An O atom (bonded to 1 In and 3 Zn; 3.43 Å from the defect) at an O vacancy (charge 0; the missing O was bonded to 2 In and 2 Zn; nearest metals In at 1.5 Å, Zn at 2.3 Å, In at 2.3 Å, Zn at 3.3 Å and Ga at 3.4 Å) in a-InGaZnO4 at a low density of 5.24 g/cm³ was studied in DFT-r2SCAN (remark: not checked against measurements; a learned potential made the glass; with the core hole its sign may differ), where its initial-state chemical shift of the O 1s binding energy from its mean in the defect-free film equals -0.08 eV and its defect-induced initial-state shift in the O 1s binding energy of the same atom equals -0.05 eV.